First-principles data

With PBEsol ΔSCF on r²SCAN+rVV10 geometries, we obtain for a surface Hf atom (bonded to 5 O and 2 F, and to F of the adsorbate; 1.4 Å below the adsorbate-free surface's top heavy atom) beside intact adsorbed BF3 on fluorinated monoclinic HfO2(001) with 7.6 × 10¹⁴ bridging F atoms/cm² (0.95 nm⁻² coverage) (remark: its lab check passed, but had no case like this; one of several forms of this termination; the surface is metastable, as it has a lower form; less sure for a transition metal in a compound) a core-level Hf 4f7/2 binding-energy shift (relative to the substrate's own line) of 0.68 eV.
Calculations on H interstitial in 3:1:2 (In:Hf:Zn) amorphous In-Hf-Zn oxide (site-averaged) with HISS (remark: a learned potential made the glass; not checked against measurements) yield a lowest single-hop barrier (charge +1, the proton moves to another O) of 0.73 eV.
With PBEsol on HSE06 geometries, we obtain for Au substituting for Sn (Au_Sn) in rutile SnO2 (charge 0, spin 1/2, about C2h symmetry, nucleus: O with 1 Au at 2.03 Å and 2 Sn at 2.07 to 2.10 Å, 2.03 Å from the atom with the most spin, mean of 2 alike) an isotropic ¹⁷O hyperfine coupling a of -16.5 MHz, an axial ¹⁷O hyperfine coupling b (A∥ = a + 2b) of -5.04 MHz, a quadrupole coupling eQVzz/h of ¹⁷O of 9.06 MHz and a net spin on the atom (in its Voronoi cell) of 0.029 electrons.
Calculations on the reaction O-H* + InMe3 → O-InMe2* + CH4 (first ligand exchange) on bixbyite Y2O3(111) with a bridging hydroxyl coverage of 3.1 OH/nm² (lateral cell area of 1.94 nm²) with ωB97M-V//r²SCAN+rVV10 (remark: r2SCAN+rVV10 missed its lab check on barriers) yield an activation barrier (from the adsorbed state) of 1.52 eV, a transition-state energy (relative to the separated reactants) of -0.45 eV and a reverse barrier (from the adsorbed products) of 1.38 eV.
With HSE06 hybrid DFT, we obtain for the O-C pair (O_N–C_N) in BN in #216 (charge +1, spin 1/2, about C1 symmetry, nucleus: B with 3 N at 1.53 to 1.54 Å and 1 C at 1.72 Å, 1.72 Å from the atom with the most spin) (remark: in a test radical the isotropic part was over 25% off the all-electron value) an isotropic ¹¹B hyperfine coupling a of 21.2 MHz and an axial ¹¹B hyperfine coupling b (A∥ = a + 2b) of 15.9 MHz.
Calculations on a Ga atom (bonded to 4 O; 2.95 Å from the defect) at an O vacancy holding two H (charge +2; as one H on metal and a hydroxyl; the missing O was bonded to 2 Ga and 1 Zn; nearest metals Ga at 1.6 Å, Zn at 2.7 Å, Ga at 2.8 Å, Ga at 2.8 Å and Ga at 3.1 Å) in amorphous In-Ga-Zn oxide (In:Ga:Zn = 1:2:1) with LAK on r²SCAN geometries (remark: such values missed their lab check; a learned potential made the glass) yield a quadrupole coupling C_Q of ⁷¹Ga of 11.2 MHz.
Calculations on Rh substituting for Ce (Rh_Ce) in ceria (CeO2) with r2SCAN meta-GGA (remark: this charge state isn't settled) yield a Bader charge of the Rh atom (defect charge +7) of 1.93 e and a Bader charge of the Rh atom (defect charge +6) of 1.98 e.
Calculations on a free-standing 1.19 nm thick (111) film of Au in Fm-3m (5 atomic layers, with 6.8 F atoms/nm² adsorbed in an ordered layer on the top face, 300 K, current along [1-21]) with PBEsol on rescaled r²SCAN geometries (remark: not checked against measurements) yield a ballistic conductance per width (Fermi level shifted by -0.2 eV) of 11.3 G₀/nm, a ballistic conductance per width (Fermi level shifted by -0.1 eV) of 10.9 G₀/nm, a ballistic conductance per width (Fermi level shifted by +0.1 eV) of 11.3 G₀/nm and a ballistic conductance per width (Fermi level shifted by +0.2 eV) of 11.2 G₀/nm.
Calculations on O_ad on the (10-11) face of Ru (1.5 O/nm², most stable site) with rev-vdW-DF2 (remark: this method missed its lab check on pure metals) yield an adsorption energy (O taken from gaseous H2O minus H2, negative if exothermic) of -0.68 eV.
Calculations on the Si-Si pair (Si_Hf–Si_Hf) in hafnon (HfSiO4) (lowest-energy configuration for each charge state) with r2SCAN meta-GGA (remark: not checked against measurements) yield a relaxation volume (charge 0) of -10.9 Å³, a slope of the formation energy with tensile biaxial strain in the (001) plane (charge 0) of 116 meV/%, a slope of the formation energy with tensile strain under uniaxial stress along [100] (charge 0, minimum over orientations) of -121 meV/% and a slope of the formation energy with tensile strain under uniaxial stress along [100] (charge 0, maximum over orientations) of 231 meV/%.
With PBEsol ΔSCF on r²SCAN+rVV10 geometries, we obtain for a surface In atom (bonded to 3 P, and to S of the adsorbate; 0.2 Å below the adsorbate-free surface's top heavy atom) beside the adsorbed product of the step H2S → SH* + H* (H2S dissociates at a bond to H) on pristine InP(110) (0.68 nm⁻² coverage) (remark: its lab check passed, but had no case like this; its calibration, in a metal, may not carry over; the product may have lower forms) a core-level In 3d5/2 binding energy (from the vacuum level of the adsorbate-free surface, calibrated to one measured line) of 449.01 eV.
With DFT-LDA, we obtain for monoclinic (P21/c) ZrO2 with Y on 6.25% of the cation sites and Cl on 3.12% of the anion sites (stress-free, one quasi-random Zr30Y2O62Cl2 cell) (remark: not checked against measurements) a mean optical permittivity of 5.33.
With r2SCAN meta-GGA, we obtain for Be in P63/mmc (in shear on (0001) along [2-1-10], other stresses relaxed) (remark: this method missed its lab check) an ideal shear strength (first peak of the true stress) of 20.1 GPa and a ratio of the ideal strength to the shear modulus of 0.114.
Calculations on the reaction WF6 → WF5* + F* (dissociative adsorption) on pristine InAs(110) surface (lateral cell area of 1.57 nm²) with r²SCAN+rVV10 (remark: this method missed its lab check on barriers) yield an activation barrier (from the adsorbed state) of 0.94 eV, a transition-state energy (relative to the separated reactants) of 0.28 eV, a reverse barrier of 0.46 eV and an overall barrier (largest rise from any state to a later one) of 0.94 eV.
Calculations on Ir_i diffusion in Nb2N in #162 with r2SCAN meta-GGA yield a Bader charge of Ir (in the lowest state) of -1.44 e, a magnetic moment of Ir (in the lowest state) of 0 μB, a relaxation volume (in the lowest state) of 19.4 Å³, a shortest Ir-Nb distance (in the lowest state) of 2.30 Å and a shortest Ir-N distance (in the lowest state) of 2.38 Å.
Calculations on the cleavage of the Si–O bond of Si(OH)F2-OH by F⁻ in water (3 extra explicit H2O, [etchant] = 1 M, associative pathway) with PBE0-D3(BJ)/SMD//B3LYP-D4 (remark: this method missed its lab check) yield a Gibbs energy of the reactant complex relative to the separated reactants (25 °C) of -1.6 kJ/mol, a Gibbs energy of the second intermediate relative to the separated reactants (adduct, 25 °C) of 63.7 kJ/mol and a Gibbs energy of the product complex relative to the separated reactants (25 °C) of 14.9 kJ/mol.